Compound; Symmetry; Case; Functional; Remark; Result
Ba₃Cu₂Ag₄(100) surface; C2/m, no. 12; Ba termination above Ag and, on the other side, Ag termination above Cu; r2SCAN; -; "avg. surface energy γs 0.66 J/m2; mean tensile surface stress averaged over in-plane directions 0.2 N/m"
La₈GeAs₃Se₄(0001) surface; R3̄m, no. 166; half a layer of Se termination above 4 La; r²SCAN+rVV10; -; work function 4.0 eV
Cs₂Li₃GaO₄(010) surface; Ibam, no. 72; Li termination above Cs; r2SCAN; -; surface energy 0.7 J/m2
Sr₃Ti₂O₅F₄(001) surface; I4/mmm, no. 139; F termination above Sr and, on the other side, TiO₂ termination above SrO; r2SCAN; -; "avg. surface energy γs 0.91 J/m2; occupied surface-state level above the bulk VBM 0.45 eV; mean tensile surface stress averaged over in-plane directions 2.5 N/m"
tetragonal perovskite barium titanium oxide; -; Fe dopant on a Ti site (Fe(Ti)), under the most favorable growth conditions for the defect; r²SCAN with HSE06 band edges; "further charges may be stable; By its imaginary polar vibration the perfect crystal would distort at 0 K, and these numbers are for the undistorted form"; "formation energy E_f of the defect with charge +1 for a Fermi level at the top of the valence band -0.44 eV; formation energy E_f of the defect with charge -1 for a Fermi level at the top of the valence band 1.82 eV; formation energy E_f of the defect with charge -2 for a Fermi level at the top of the valence band 4.58 eV"
Mn₃GeC(100) surface; Pm3̄m, no. 221; MnGe termination above Mn₂C and, on the other side, Mn₂C termination above MnGe; r2SCAN; -; "avg. surface energy γs 1.30 J/m2; mean tensile surface stress averaged over in-plane directions 1.7 N/m"
LiSn₂BrCl₄; C2/m, no. 12; Br vacancy (V(Br)), under the most favorable growth conditions for the defect; r²SCAN+rVV10 with HSE06 band edges; By its imaginary polar vibration the perfect crystal would distort at 0 K, and these numbers are for the undistorted form; "formation energy E_f of the defect with charge +1 for a Fermi level at the top of the valence band -1.34 eV; formation energy E_f of the defect with charge 0 for a Fermi level at the top of the valence band 1.17 eV; formation energy E_f of the defect with charge -1 for a Fermi level at the top of the valence band 3.24 eV"
Ag₂CdGeTeSe₃(110) surface; Cm, no. 8; half a layer of Cd termination above Te, from the bulk band edges; HSE06; -; conduction band minimum below the vacuum level 4.7 eV
half-Heusler TaCoSn(100) surface; -; half a layer of Co termination above TaSn; r2SCAN; -; work function 3.8 eV
BaCN2; R-3c; Ba vacancy; r²SCAN with HSE06 band edges; "further charges may be stable; By its imaginary polar vibration the perfect crystal would distort at 0 K, and these numbers are for the undistorted form"; photoluminescence linewidth at 300 K for recombination of a conduction-band electron with the defect in charge state -1 0.55 eV
Sr2P6O17; P21; Sr vacancy, site 2a at 0.19 0 0.38; HSE06; further charges may be stable; "(0/2-) transition level above the valence band 1.71 eV; (0/2-) transition level below the conduction band 5.77 eV"
Lu₂BiO₂; I4/mmm, no. 139; -; r2SCAN; -; Fermi-level DOS including spin-orbit effects 0.11 per eV per atom